| Formula | Case | Theory | Remark | Result |
|---|---|---|---|---|
| reaction Ti(N(CH3)2)Cp(NH)* → Ti(HN(CH3)2)CpN* on N/Ti-terminated TiN(100) | - | optB88-vdW//rev-vdW-DF2 | the same calculation in rev-vdW-DF2 missed its lab check; further bonds break past the saddle | reaction barrier measured from the adsorbed reactant 2.40 eV |
| an O vacancy with added H near the interface of amorphous HfO2 on amorphous InGa3Zn2O8 | 0.1 Å into the amorphous HfO2 from interface 2 | HISS | one site in one model; the defect moves or rebonds away from this site; a lower structure may be missing; not checked against measurements | binding energy Eb referenced to an isolated H atom, positive for a bound state, for the Fermi level at the conduction band minimum of amorphous InGa3Zn2O8 1.56 eV |
| aqueous cleavage of the Ge-S bond of Ge(OH)3-SGeH3 (a cluster model of sulfur-passivated germanium) by F⁻ | 3 further explicit waters, etchant at 1 mol/L, associative path | LC-ωPBE-D3(BJ)/SMD//B3LYP-D4 | this method missed its lab check | ΔG(separated reactants → reactant complex) at 25 °C 23.8 kJ/mol; first transition-state free energy referenced to the reactants at infinite separation (germanium–fluorine bond formation, 25 °C) 45.7 kJ/mol; ΔG of the adduct intermediate with respect to the separate reactants at 25 °C 28.8 kJ/mol; ΔG of TS2 vs. separated reactants (Ge–S cleavage, 25 °C) 57.4 kJ/mol; Gibbs free energy of the product complex relative to the separated reactants at 25 °C 44.7 kJ/mol |
| HfO2:(La,F) in the polar Pca2₁ phase, 3.12% cation-site La and 1.56% anion-site F | stress-free, one quasi-random Hf31LaO63F cell, single domain, axis 1 the long one and 3 along the polarization as counted from fluorite | DFT (PBEsol) | not checked against measurements | piezoelectric coefficient e33 -1.37 C/m²; piezoelectric coefficient e31 -1.53 C/m²; piezoelectric coefficient e32 -1.35 C/m²; piezoelectric coefficient e15 -0.21 C/m²; piezoelectric coefficient e24 0.67 C/m² |
| Ge dangling bond (backed by three Ge) with added F near the interface of nitrided GeO2 on Ge(001) | 0.9 Å into the Ge from interface 1 | DFT (r2SCAN) | one site in one model; the site was built around H, so may be tight; a lower structure may be missing; not checked against measurements | binding energy of F relative to a free F atom (positive if bound), charge state 0 before and after binding 4.41 eV; binding energy Eb with respect to a free F atom (EF at the Ge VBM, Eb > 0 if bound) 4.23 eV; energy gained on binding a free fluorine atom when the Fermi level lies at germanium mid-gap 4.10 eV; fluorine binding energy referenced to the free atom for a Fermi level at the germanium conduction band edge (positive when bound) 3.97 eV |
| C adatom on free-standing monolayer InSe | - | r²SCAN+rVV10 | the same atoms are lower as another defect; such values missed their lab check | acceptor ionization energy (0/−) 1.67 eV; transition level ε(0/−) measured down from the CBM 0.41 eV; charge-state transition energy E(0/-1) on the absolute vacuum scale -4.60 eV |
| Si | complex formed by the vacancy and Au on a lattice site, charge -1, atom: Au with 6 Si at 2.65 to 2.66 Å, part of the defect | r²SCAN ΔSCF | such values missed their lab check, which had only other elements; the reference defect: the ground state's spin is unsure; one k-point can split like atoms by about 0.3 eV; the frozen core may make Au's shifts too large; less sure, as charge may have moved towards the hole | Au 4f binding energy minus that of gold substituting for silicon in charge state -1 0.53 eV; Au 4f XPS shift due to final-state effects (referenced to gold substituting for silicon in the -1 charge state) -0.10 eV |
| aqueous H2O2 + Nb(O)(OH)2(NHNb(O)(OH)2) reaction that gives Nb(O)(OH)2(NH2) + Nb(O)(OH)2(OOH) | undissociated molecules at 1 mol/L in pure water, no explicit solvent | ωB97M-V/SMD//B3LYP-D4 | checked against only a few measurements | ΔG of reaction (25 °C) -48.9 kJ/mol; ΔE_elec of reaction -50.7 kJ/mol |
| amorphous InGaZnO4 (cooled at 3 K/ps) | O atom (bonded to 1 In, 2 Ga and 1 Zn; 3.00 Å from the defect) at interstitial H (charge +1; as a hydroxyl; nearest metals Ga at 2.5 Å, Ga at 2.5 Å, In at 2.7 Å, In at 2.7 Å and In at 3.0 Å) | LAK on r²SCAN geometries | such values missed their lab check; a learned potential made the glass | NQCC C_Q for ¹⁷O 3.20 MHz |
| amorphous In-Ga-Zn-O (In:Ga:Zn = 4:2:3) | O atom (bonded to 2 In and 2 Zn; 3.82 Å from the defect) at interstitial H (charge -1; as a hydroxyl; nearest metals In at 2.6 Å, In at 2.8 Å, Zn at 2.8 Å, In at 2.9 Å and Zn at 3.0 Å) | LAK on r²SCAN geometries | such values missed their lab check; a learned potential made the glass; it may ionize in a larger cell; metals trap two of the electrons, and in HSE06 such forms are almost never as stable as charge +1 | NQCC C_Q for ¹⁷O 2.55 MHz |
| the reaction MoCp2* + O* → Mo(cyclo[CCHCHCHCH])(Cp)* + OH* on Mo(110) | - | harmonic transition-state theory on optB88-vdW//rev-vdW-DF2 | the same calculation in rev-vdW-DF2 missed its lab check on barriers | common logarithm of the rate constant of the forward reaction in s⁻¹ per site, at 200 °C and unit coverages -2.5; common logarithm of the rate constant of the forward reaction in s⁻¹ per site, at 300 °C and unit coverages 0.2; common logarithm of the rate constant of the forward reaction in s⁻¹ per site, at 400 °C and unit coverages 2.1; log10(k_rev/s⁻¹) at 300 °C, per site at unit coverages 4.1 |
| adsorbed iridium cluster of 3 atoms on single-layer MoS2 | unreacted with the surface | DFT (PBEsol) | the same calculation in r2SCAN+rVV10 missed its lab check; rests on an intact structure that is metastable against reacting with the surface | energy of the heaped or upright form less the flat-lying form 0.11 eV |